formula & symmetry & system & functional & remark & result \\
\hline
CdHgSe2 & R3m & - & Stillinger-Weber (force field) & - & stiffness matrix element C44 22.25 GPa; Poisson's ratio (Voigt–Reuss–Hill average) 0.298; v$_{L}$ (polycrystal) 3.492 km/s; speed of sound (shear waves, polycrystal) 1.874 km/s; Debye temperature from elastic wave velocities 205.4 K \\
AgCdVO$_{4}$ & Pnma & - & PBE & - & electron effective mass 0.92 m_0 \\
Sn2Ge3Se5 & C2/m & -1% biaxial strain in the (001) plane & rev-vdW-DF2 & - & volume per atom 25 Å³/atom \\
InTaO$_{4}$ (indium tantalate) & Cmmm & +2% biaxial strain in the (100) plane, other dimensions held & PBE0@PBE & - & calculated energy gap 4.9 eV \\
HfZr$_{2}$SnSe$_{8}$ & I-4 & - & LDA & - & electron effective mass 0.54 m_0 \\
rosiaite (lead metaantimonate) & - & - & r2SCAN+rVV10+SOC & - & calculated lowest direct bandgap 2.817 eV \\
CdPdO2 & P4/mmm & - & MACE-MPA-0 (machine-learned potential) & - & G$_{VRH}$ 36.69 GPa; Hill Young's modulus E$_{H}$ 101.6 GPa; stiffness matrix element C11 301.1 GPa; stiffness matrix element C12 172.7 GPa; stiffness matrix element C13 74.88 GPa; stiffness matrix element C33 176.0 GPa \\
TiSiCSn & Pmm2 & - & r²SCAN & doubtful: it includes the strain energy of another functional's geometry & ΔE$_{f}$ 0.4 eV atom⁻¹ \\
2H-tungsten ditelluride & - & - & LDA & - & calculated lowest direct bandgap 1.061 eV \\
KZn2 & No. 227 & - & PBE+D3(BJ) & - & volume per atom 23 Å³/atom \\
Mg2MnVF10 & P21/c & - & r²SCAN & - & magnetic moment 0.0 Bohr magnetons per atom \\
Ag2Cu3NiSn2 & Pm & - & r²SCAN & - & DOS within ~0.2 eV of E$_{F}$ 0.327 states/eV per atom \\
ordered Mg$_{0.5}$Hg$_{0.5}$Se$_{0.5}$Te$_{0.5}$ & R3m & - & r²SCAN & without LO-TO splitting & highest phonon wavenumber at q = 0 (without LO–TO splitting) 245 cm-1 \\
ordered Hf$_{0.5}$Zr$_{0.5}$GeO$_{4}$ & I-4 & - & r²SCAN & - & electron effective mass 1.04 m_0 \\
NiV2S4 & C2/m & - & PBEsol & - & calculated energy gap 0.0 eV \\
ordered CuIn$_{0.75}$Al$_{0.25}$O$_{2}$ & C2/m & +1.5% biaxial strain in the (001) plane & vdW-DF-cx & doubtful & hole effective mass (harmonic mean over directions) 4.059 m_0 \\
ordered In$_{0.5}$Ga$_{0.5}$As$_{0.5}$Sb$_{0.5}$ & Pmm2 & +2.4% uniaxial strain along [100], other dimensions held & PBE & - & E$_{strain}$ 4.128 meV/atom; uniaxial stress σ (positive in tension) 1.863 GPa \\
TaNbCN & P3m1 & +2.4% biaxial strain in the (11-20) plane & PBEsol & - & volume per atom 14 Å³/atom \\
YGa$_{5}$N$_{6}$ & P-3m1 & - & WC & - & electron effective mass 0.24 m_0 \\
AgCu$_{2}$Sn & Pmn2$_{1}$ & +0.5% biaxial strain in the (001) plane & PBEsol & - & volume per atom 15 Å³/atom \\
GeSi$_{2}$O$_{6}$ & C222 & -1% uniaxial strain along [100] & PBE & - & a-axis lattice constant 5.145 Å; lattice constant b 9.155 Å; c lattice constant 5.756 Å; D$_{calc}$ 2.753 g/cm^3; mean nearest-neighbour (NN) spacing 1.646 Å; mean strain normal to the load axis 0.353 % \\
ordered Cd$_{0.25}$Hg$_{0.75}$Se$_{0.5}$Te$_{0.5}$ & Pm & - & PBEsol & - & D$_{calc}$ 7.402 g/cm^3; mean nearest-neighbour (NN) spacing 2.696 Å; a-axis lattice constant 7.738 Å; lattice constant b 4.477 Å; c lattice constant 7.741 Å; conventional unit cell angle β 109.4 degrees \\
HfZrO4 & Pc & +2% uniaxial strain along [010] & GW (G0W0 from PBE) & - & calculated energy gap 5.4 eV \\
MnFePd$_{2}$ & P4/mmm & - & PBE & not the ground state; doubtful & degree of spin polarisation around E$_{F}$ -69.75 % \\